Calculated properties

[ωB97M(2) with measured sublimation enthalpies] reaction Pt(MeCp)(CH3)3(g) + 26 O3(g) → Pt(s) + 9 CO2(g) + 26 O2(g) + 8 H2O(g) (remark: the same calculation in ωB97M-V missed its lab check): reaction enthalpy at 298 K = -105.65 eV
[ωB97M(2) with measured sublimation enthalpies] the reaction WH2Cp2(g) + 10 HCOOH(g) → W(s) + 20 CO(g) + 16 H2(g) (remark: the same calculation in ωB97M-V missed its lab check): reaction enthalpy at 298 K = 14.37 eV
[ωB97M-V with measured sublimation enthalpies and rev-vdW-DF2's formation energy of the solid] reaction 2 Ni(CH2CHCH2)Cp(g) + 2 SiH3Cl(g) → Ni2Si(s) + 2 CpH(g) + 2 CH3CHCH2(g) + SiCl2(g) + H2(g) (remark: this method missed its lab check): reaction enthalpy at 298 K = -3.56 eV
[ωB97M(2) with measured sublimation enthalpies] the reaction MoH2Cp2(g) + 2/3 H2(g) → Mo(s) + 10/3 CH3CCH(g) (remark: the same calculation in ωB97M-V missed its lab check): reaction enthalpy at 298 K = 3.93 eV
[ωB97M(2) with measured sublimation enthalpies and rev-vdW-DF2's formation energy of the solid] reaction Cu(hfac)(vtms)(g) + 2 Al(CH3)3(g) + 2 H2(g) → CuAl(s) + Al(hfac)(CH3)2(g) + vtms(g) + 4 CH4(g), hfac: hexafluoroacetylacetonate, vtms: vinyltrimethylsilane, SiC5H12 (remark: the same calculation in ωB97M-V missed its lab check): reaction enthalpy at 298 K = -4.43 eV
[ωB97M-V with measured sublimation enthalpies] reaction Cu(acac)2(g) + O3(g) → Cu(s) + Hacac(g) + CH3C(O)CHO(g) + CH2CO(g) + O2(g), Hacac: acetylacetone (enol), acac: acetylacetonate (remark: this method missed its lab check): reaction enthalpy at 298 K = -2.04 eV
[CCSD(T) with measured sublimation enthalpies and rev-vdW-DF2's formation energy of the solid] reaction 6 [AlH(CH3)2]2(g) + 1/2 [ScCl3]2(g) → Al3Sc(s) + 6 Al(CH3)3(g) + 3 Al(CH3)2Cl(g) + 6 H2(g): reaction enthalpy at 298 K = 3.62 eV
[ωB97M-V with measured sublimation enthalpies] reaction Co(CH2CHCH2)(CO)3(g) + 1/6 (CH3)2NNH2(g) → Co(s) + 3/2 CH2CCH2(g) + 3/2 CO2(g) + 1/3 HCN(g) (remark: this method missed its lab check): reaction enthalpy at 298 K = -0.07 eV
[ωB97M-V with measured sublimation enthalpies and rev-vdW-DF2's formation energy of the solid] net deposition reaction 5Mo(C6H6)2(g) + 6SiH3Cl(g) = Mo5Si3(s) + 10C6H6(g) + 3SiCl2(g) + 9H2(g) (remark: this method missed its lab check): reaction enthalpy at 298 K = -10.19 eV
[ωB97M(2) with measured sublimation enthalpies and rev-vdW-DF2's formation energy of the solid] the reaction 5 AlH3(N(CH3)3)(g) + 2 NiCp(NO)(g) → Ni2Al3(s) + 2 AlCp(g) + 5 N(CH3)3(g) + 5/2 H2(g) + 2 NH3(g) + 2 H2O(g) (remark: the same calculation in ωB97M-V missed its lab check): reaction enthalpy at 298 K = -6.44 eV
[CCSD(T) with measured sublimation enthalpies and rev-vdW-DF2's formation energy of the solid] reaction Ni(Me-amd)2(g) + 4 SiH3Cl(g) → NiSi2(s) + 2 CH3NC(CH3)NCH2(g) + 2 SiCl2(g) + 7 H2(g), Me-amd: N,N'-dimethylacetamidinate: reaction enthalpy at 298 K = 3.17 eV